First-principles data

We ran rev-vdW-DF2 on the reaction CHCCHCHCHCHO* + O* → CHCCHCCHCHO* + OH* on the Ru(0001) surface and found that its C-H distance in the transition state (breaking bond) is 1.54 Å, its H-O distance in the transition state (forming bond) is 1.31 Å, its magnitude of the transition state's imaginary frequency (rigid slab) is 1654 cm-1, its net Bader charge on the adsorbate in the transition state is -1.86 e and its zero-point correction to the forward barrier is -0.15 eV.
When the gas-phase dissociation SnMe(NMe2)3⁺ → SnMe(NMe2)2 + NMe2⁺ is calculated with ωB97M-V//ωB97X-D3(BJ) (remark: not checked against measurements; a ground state's spin is unsure; the ion is taken intact, though it has a lower isomer), the dissociation energy at 0 K is 4.35 eV.
We ran RPA@r2SCAN on r2SCAN+rVV10 geometries on the (100) 180° domain wall in orthorhombic Pca21 ZrO$_2$ (with the tetragonal pattern kept and the polar layers in register) (remark: not checked against measurements; in a short cell, with convergence untested) and found that its wall energy is 197 mJ/m² and its barrier for the whole wall to move one step (with oxygen staying in its cation tetrahedron) is 66.0 mJ/m².
When (CH3)2NNH2* dissociation into N(CH3)2* and NH2* on the Hf/N-terminated HfN(100) surface is calculated with rev-vdW-DF2 (remark: the program warned about an electronic state), the N-N distance in the transition state (breaking bond) is 1.72 Å, the magnitude of the transition state's imaginary frequency (rigid slab) is 694 cm-1, the net Bader charge on the adsorbate in the transition state is -0.29 e and the zero-point correction to the forward barrier is -0.09 eV.
We ran ωB97M-V//ωB97X-D3(BJ) on the gas-phase dissociation BH2(OiPr)⁺ → BH(OiPr)⁺ + H (remark: not checked against measurements) and found that its dissociation energy at 0 K is 0.36 eV.
We ran HSE06 hybrid DFT on the Σ11 (995)/(-3 -3 13)[1-10] asymmetric tilt grain boundary in diamond-cubic Si (remark: from thin grains and few k-points, so it can be tenths of an eV off) and found that its theoretical band gap is 1.20 eV, its highest occupied level relative to the bulk valence band maximum is -0.05 eV and its lowest empty level relative to the bulk conduction band minimum is 0.04 eV.
When a complex of a Si antisite on the C site and a C antisite on the Si site in 4H-carborundum in P6$_3$mc (4H polytype, charge 0, Cs symmetry, local vibrational mode: the highest of 4) is calculated with HSE06 at r2SCAN's lattice (remark: may lie within the host's longitudinal optical band), the harmonic wavenumber is 995 cm-1.
We ran vdW-DF2 on SiH3(NEt2) adsorbed on bare Co(0001) (molecularly adsorbed at 1.19 per nm²) (remark: partly dissociated, with a bond stretched by over 18%; at best metastable, as a reacted form is lower in r2SCAN+rVV10) and found that its shortest bond from adsorbate Si to surface Co is 2.33 Å.
When the gas-phase dissociative ionization e⁻ + NbCl4(NCO) → NbCl3(NCO)⁺ + Cl + 2 e⁻ is calculated with r2SCAN-D4//ωB97X-D3(BJ) (remark: not checked against measurements), the thermochemical threshold energy at 0 K is 10.61 eV.
We ran r2SCAN meta-GGA on an O atom (bonded to 3 Ga; 2.70 Å from the defect) at interstitial H (charge -1; as a hydroxyl; nearest metals Zn at 2.2 Å, Ga at 2.2 Å, Ga at 2.6 Å, Zn at 2.8 Å and In at 3.1 Å) in amorphous InGaZnO$_4$ (a-InGaZnO$_4$) (remark: such values missed their lab check; a learned potential made the glass; metals trap two of the electrons, and in HSE06 such forms are almost never as stable as charge +1; includes a lasting rearrangement of the glass) and found that its quadrupole coupling C_Q of ¹⁷O is 5.47 MHz and its field-gradient asymmetry η is 0.35.
When CH$_3$CHCHC* → CH$_3$CCHC* + H* on the Ni/Si-terminated NiSi(010) surface (lattice parameters b < a < c) is calculated with harmonic transition-state theory on RPBE//rev-vdW-DF2, the log10 of the forward rate constant in s⁻¹ (200 °C) is -0.6, the log10 of the forward rate constant in s⁻¹ (300 °C) is 1.8, the log10 of the forward rate constant in s⁻¹ (400 °C) is 3.5 and the log10 of the backward rate constant in s⁻¹ (300 °C, per site at unit coverages) is 2.6.
We ran r2SCAN+rVV10 on the reaction Hf(NMe2)4 → HfC8H24N4(H)* (in which the surface's O-H bond parts, with what it took from the surface in brackets; Hf(NMe2)4 = tetrakis(dimethylamido)hafnium) at a full inhibitor layer of trimethoxy(propyl)silane (bound by Si(nPr)(OMe)3 + H* → SiC5H13O2* + CH4O; 2.5 per nm²) on amorphous HfO2 with 6.7 OH per nm² (1.19 nm² cell) (remark: not checked against measurements; one patch of a glass that a learned potential made) and found that its reaction energy (from the separated reactants to the adsorbed products) is -0.09 eV.
When the aqueous equilibrium [Pd(H2O)4]²⁺ + C3H2O4²⁻ ⇌ [Pd(C3H2O4)(H2O)2] + 2 H2O (ligand, in any protonation state: malonate) is calculated with PBE0-D3(BJ)/SMD//B3LYP-D4 with 12 explicit outer waters (remark: the same calculation in ωB97M-V/SMD missed its lab check; the method's mean absolute error on like measurements is 2.2 log units; a structure keeps a stray imaginary mode), the log10 of the binding constant at 25 °C is 10.7.
We ran B2GP-PLYP-D3(BJ)//ωB97X-D3(BJ) on the gas-phase dissociative electron attachment e⁻ + CH3CO → CMe + O⁻ (parent molecule: acetyl radical) (remark: not checked against measurements) and found that its thermochemical threshold energy at 0 K is 6.43 eV.
We ran LAK + Boltzmann transport with a constant relaxation time on Ga3 Hf3 Nb2 in P6$_3$/mcm (r2SCAN-relaxed structure) (remark: the same calculation in r2SCAN missed its lab check on Hall coefficients for a constant mean free path; a component's sign depends on the scattering that is assumed) and found that its ordinary weak-field Hall coefficient at 295 K (negative if electron-like) (field along a) is -3.34 ×10⁻¹⁰ m³/C, its ordinary weak-field Hall coefficient at 295 K (negative if electron-like) (field along c) is 3.40 ×10⁻¹⁰ m³/C and its ordinary weak-field Hall coefficient at 295 K (negative if electron-like) (averaged over directions) is -1.09 ×10⁻¹⁰ m³/C.
We ran r2SCAN+rVV10//PBE0-D3(BJ) on the gas-phase reaction cyclo[C(CH3)(SiI3)CHCHCHCH] → cyclo[CHCHCHCHCI(CH3)] + SiI2 (remark: not checked against measurements) and found that its reaction enthalpy at 298 K is 278.6 kJ/mol.